Simulation summary

Task: estimate the transition-state theory on optB88-vdW//r²SCAN+rVV10 (no better than guessing on published processes) result for the initial uptake of (cyclopentadienyl)trimethoxohafnium with no inhibitor on native tungsten oxide, modeled as amorphous WO3 with 4.1 OH groups per nm², relative to amorphous SiO2 with 4.1 OH groups per nm² (precursor pressure of 10 Pa) (remark: r2SCAN+rVV10 missed its lab check on sticking probabilities; first steps on ideal surfaces, not a film's selectivity; one patch of a glass that a learned potential made; the slab has a lower form; this approach missed its lab check on selectivity; uptake on oxidised W may be too high).
Answer: log10 of the uptake rate on oxidised W over that on SiO2 (150 °C) 0.0, log10 of the uptake rate on oxidised W over that on SiO2 (250 °C) 0.0 and log10 of the uptake rate on oxidised W over that on SiO2 (350 °C) 0.1